Computed values

## wurtzite AlN, nearest-neighbor Y(Al)–Vac(N) pair, charge -1, spin 1, about Cs symmetry, nucleus: Al with 3 N at 1.90 to 1.95 Å, 2.85 Å from the atom with the most spin
PBEsol on HSE06 geometries results
remark: the ground state is unsure; the isotropic part lacks core polarization
a_iso(²⁷Al): 127 MHz
²⁷Al dipolar hyperfine coupling b (A∥ = a_iso + 2b): 8.56 MHz

## α-quartz GeO2, point defect Rh(Ge)
hybrid DFT (HSE06) results
shortest Rh–O bond length, q = 0: 1.85 Å
off-center distance of the Rh dopant, charge state 0: 0.39 Å
shortest Rh–O bond length, q = -1: 1.93 Å
off-center distance of the Rh dopant, charge state -1: 0.08 Å

## cubic Cu2O (Pn-3m, cubic), nearest-neighbor Na(Cu)–H(i) pair, in its lowest form at each charge
hybrid DFT (HSE06) results
remark: the supercell may bias an open shell's anisotropy; not checked against measurements
lowest (most negative or least positive) strain derivative of the formation energy among defect orientations, (001) biaxial tension, q = 0: -36 meV/%
biaxial strain coefficient of the defect formation energy ((001) plane, tensile positive), highest value over all orientations, charge state 0: 8 meV/%
strain sensitivity of the defect formation energy under [110] uniaxial tensile stress, signed minimum over orientations (q = 0): -22 meV/%
strain derivative of the defect formation energy for uniaxial stress along [110] (tensile strain positive), charge state 0, maximum over defect orientations: 18 meV/%

## amorphous In-Zn mixed oxide with a molar In-to-Zn ratio of 1:2, O atom (bonded to 2 In and 2 Zn; 2.77 Å from the defect) at interstitial H (charge +1; as a hydroxyl; nearest metals Zn at 2.4 Å, Zn at 2.5 Å, In at 2.7 Å, In at 2.7 Å and Zn at 3.0 Å)
DFT (r2SCAN) results
remark: such values missed their lab check; a learned potential made the glass
¹⁷O quadrupolar coupling constant C_Q: -3.68 MHz
quadrupolar asymmetry: 0.44

## the aqueous cleavage of the Si-N bond of Si(NH2)3-N(SiH3)2 (a cluster model of silicon nitride) by HF with H3PO4, 3 further explicit waters, etchant at 1 mol/L, its parts already together, a second alternative to the lowest path found, associative path
LC-ωPBE-D3(BJ)/SMD//B3LYP-D4 results
remark: this method missed its lab check; rough, as a constrained structure stands in for a saddle; ωB97M-V's Si-N barriers are far below those from measured etch rates
effective activation Gibbs energy at 25 °C (maximum rise above the lowest preceding minimum, reactants included): 113.6 kJ mol⁻¹

## Ga dangling bond (backed by three N) with added NH2 near the interface of Al2SiO5 on GaN(0001), 0.8 Å into the GaN from interface 1, the Ga face, (0001), of GaN against Al2SiO5
DFT (r2SCAN) results
remark: one site in one model; the site was built around H, so may be tight; a lower structure may be missing; the passivant also bonds to other atoms; not checked against measurements
Eb (positive = bound) vs. free NH2 radical, EF = E_VBM of GaN: 0.86 eV

## amorphous In-Ga oxide (In:Ga = 2:1), In atom (bonded to 6 O; 3.78 Å from the defect) at an O vacancy holding one H (charge -1; as H on metal; the missing O was bonded to 1 In and 2 Ga; nearest metals Ga at 1.7 Å, Ga at 1.9 Å, In at 1.9 Å, In at 3.2 Å and In at 3.3 Å)
DFT (r2SCAN) results
remark: not checked against measurements; a learned potential made the glass; it may ionize in a larger cell; metals trap two of the electrons, and in HSE06 such forms are almost never as stable as charge +1; without the cell's charged background, about 0.2 eV higher per unit of positive charge; with the core hole its sign may differ
initial-state In 1s core-level shift (CLS) from the mean In binding energy in the defect-free film: 0.16 eV
In 1s binding energy shift without final-state effects, relative to the same atom in the absence of the defect: 0.07 eV

## As-doped Si3Ge (P-4m2, 0.521% of Si sites substituted, 1.9×10²⁰ cm⁻³), ordered alloy, periodic array of neutral dopants, site beside 2 Si and 2 Ge, at the undoped r2SCAN lattice, site symmetry mm2, no spin-orbit coupling
TASK on r²SCAN geometries results
remark: not checked against measurements; another form is close in energy, and other methods may prefer it; the sampled k-points may miss some valleys
height of the Fermi level above the conduction band bottom in the undoped crystal with the same free-electron density and a uniform neutralising background: 0.269 eV

## atomic N adsorbed on Pt(111), with a quarter layer of O in fcc hollows (2×2), coverage 0.94 per nm², reacted: NO (with O from the surface, on Pt)
vdW-DF2 results
remark: not checked against measurements; other products may be lower
reactive adsorption energy from the gas (negative if exothermic): -4.36 eV

## alpha-Al2O3 (R-3c), Mg on Al's site next to Zr on Al's site, in its lowest form at each charge
hybrid DFT (HSE06) results
remark: the supercell may bias an open shell's anisotropy; not checked against measurements
hydrostatic strain-induced shift in formation energy for charge state q = +1 at ΔV/V = -1.5%, with EF at the valence band maximum: 375 meV
hydrostatic strain-induced shift in formation energy for charge state q = +1 at ΔV/V = +1.5%, with EF at the valence band maximum: -368 meV
ΔE_form (-2% biaxial strain, (001) plane, q = +1, EF at VBM): 942 meV
ΔE_form (+2% biaxial strain, (001) plane, q = +1, EF at VBM): -719 meV
change in defect formation energy at -1% strain under uniaxial stress along [100] for charge state +1, most favorable orientation, Fermi level at the VBM: 155 meV
change in defect formation energy at +1% strain under uniaxial stress along [100] for charge state +1, most favorable orientation, Fermi level at the VBM: -145 meV

## Ir(111) surface with a 1/4 ML (2×2) oxygen overlayer in fcc hollow sites, I atom (bonded to Ti) of intact adsorbed TiI4, coverage 0.98 per nm²
r²SCAN+rVV10 results
remark: at best metastable, as a reacted form is lower; a bond of the surface opens
I–Ti bond length: 2.67 Å
height above the topmost non-hydrogen atom of the adsorbate-free surface: 3.8 Å

## 1.3×10²¹ cm⁻³ Cd-doped SiC (polytype 4H, P63mc, Si-site dopant fraction 2.78%), periodic array of neutral dopants, site beside 4 C (hexagonal), at the undoped r2SCAN lattice, site symmetry 3m, no spin-orbit coupling
HSE06 on r²SCAN geometries results
remark: not checked against measurements
computed forbidden energy gap of the dopant-free host: 3.137 eV

## gaseous CoMe2, name: dimethylcobalt
binary-encounter-Bethe (BEB) theory on G0W0 levels//ωB97X-D3(BJ) results
remark: not checked against measurements
total ionisation cross section σ_ion for 70 eV electrons: 10.1 Å²
total ionisation cross section σ_ion for 100 eV electrons: 10.1 Å²
total ionisation cross section σ_ion for 200 eV electrons: 8.56 Å²
total ionisation cross section σ_ion for 500 eV electrons: 5.41 Å²
total ionisation cross section σ_ion for 1000 eV electrons: 3.40 Å²

## monoclinic InGaZnO4 (P2/m, monoclinic), nearest-neighbor Vac(In)–H(i) pair, with its cations ordered, on the In site with 6 O neighbours at a mean 2.19 Å, net spin 1 μB at charge -1 and 0 μB at charge -2
DFT (r2SCAN) results
remark: such energies were too low in their lab check
Eem for electron capture at q = -1 (vertical, if radiative): 0.78 eV
vertical photoionisation energy for hole release from charge state -1: 1.01 eV

## an extra Ir atom in amorphous Sc2O3, charge 0, mean over cells
DFT (r2SCAN) results
remark: a learned potential made the glass
Bader charge of Ir in the initial state of the migration: -0.06 e
net spin moment at the initial site of the migration path: 1 μB
minimum Ir–neighbour separation at the beginning of the migration path: 1.98 Å
host strain energy at the start of the migration path: 1.57 eV

## Si(111), with one H on each top Si atom, etch step (*Si)SiI3 + HI(g) → *SiH + SiI4(g) (HI breaking the last Si-Si back bond; once the site has reacted with 2 HI), 1.15 nm² cell
r²SCAN+rVV10 results
remark: not checked against measurements; may include the relief of strain in an etched pit; other bonds change too
final-state energy relative to the separated reactants (products still adsorbed): -1.02 eV